crystal & symmetry & functional & result \\
\hline
monoclinic GaInMgTe$_2$Se$_2$ & #5 & HSE & calculated smallest direct gap 1.99 eV \\
tetragonal Mg$_2$CaBa$_2$As$_2$F$_4$ & #139 & HSE & calculated smallest direct gap 2.19 eV \\
monoclinic VO$_2$F & #9 & HSE & calculated smallest direct gap 2.94 eV \\
chalcopyrite AlLiTe$_2$ & - & HSE & calculated smallest direct gap 3.08 eV; calculated fundamental gap including spin–orbit effects 2.84 eV \\
hexagonal AlYO$_3$ & #185 & HSE & calculated smallest direct gap 5.69 eV \\
Ga2Ge2SeS & R3m & HSE & calculated smallest direct gap 0.94 eV; calculated fundamental gap including spin–orbit effects 0.83 eV \\
monoclinic SbBO$_3$ & #7 & HSE & calculated smallest direct gap 4.76 eV; calculated fundamental gap including spin–orbit effects 4.72 eV; theoretical density 3.53 g/cm³; energy relative to the most stable decomposition products 61 meV per atom \\
hexagonal ZnNO$_2$F$_3$ & #176 & HSE & calculated smallest direct gap 4.86 eV \\